Simulation summary

CaMgTe2 [R-3m], (10-17) surface by r2SCAN => γ_surf 0.40 J m⁻²